formula & symmetry & case & functional & remark & result \\
\hline
Cu2ZnSiO4 & I-4 & - & PBEsol & without LO-TO splitting & highest Γ-point phonon frequency 842 1/cm \\
AlBN2 & P3m1 & +1% biaxial strain in (0001), no Poisson relaxation & EV93 & - & calculated electronic band gap 4.71 eV \\
Zr4Fe2Pd2Bi3Sb & C2 & - & M05-2X & - & calculated minimum direct band gap 3.172 eV \\
YScF6 & Fm-3m & - & PBEsol & doubtful & electron effective mass 1.90 m_e \\
W2Co3Al & Cmmm & -3.6% biaxial strain in the (001) plane, other dimensions held & HSE06 & without LO-TO splitting & highest Γ-point phonon frequency 517 1/cm \\
ScRhNiGa & F-43m & - & PBEsol & - & minimum optical phonon frequency ω_min at the Γ point (imaginary modes negative) 148.0 1/cm \\
Al4InP3Se3 & Pmm2 & - & MACE-MPA-0 (machine-learned potential) & - & G_Hill 27.38 GPa; isotropic Young's modulus in the Voigt–Reuss–Hill (VRH) scheme 69.94 GPa; Poisson's ratio (Voigt–Reuss–Hill average) 0.277; longitudinal sound velocity vl (polycrystalline) 5.077 km s⁻¹; transverse wave speed cT in a polycrystalline solid 2.818 km s⁻¹; Debye temperature from elastic wave velocities 323.1 K \\
ZrMoSe3Te & P3m1 & -1% biaxial strain in the (0001) plane & rVV10 & without LO-TO splitting & highest Γ-point phonon frequency 310 1/cm \\
TaVN2 & Pmn21 & - & PBEsol & - & ΔEf -0.86 eV/atom \\
Rb2K2BeAsP & R3m & -3% uniaxial strain along [11-20] & PBEsol & - & calculated electronic band gap 0.84 eV \\
cadmium diarsenide & I4_122 & under biaxial strain of -1.5% in the (110) plane & PET-OMat-S (machine-learned potential) & - & minimum optical phonon frequency ω_min at the Γ point (imaginary modes negative) 43.45 1/cm \\
Zn2HgAsI3 & Pm & +2.4% biaxial strain in the (010) plane, other dimensions held & PBEsol & - & minimum optical phonon frequency ω_min at the Γ point (imaginary modes negative) 23.95 1/cm \\
TaMoSi & P-62m & - & HISS & - & mean atomic volume 15.0 Å3/atom \\
V2SnPtS8 & P3m1 & - & optB88-vdW & - & net magnetization 0.17 Bohr magnetons per atom \\
ordered BCl1.5I1.5 & Pm & under an applied pressure of 1.5 GPa & evGW0@r²SCAN & - & calculated electronic band gap 5.40 eV \\
Rh2PdAuNi4Ge4 & I4mm & under biaxial strain of +0.8% in the (001) plane & HSE06 & - & mean atomic volume 13.4 Å3/atom \\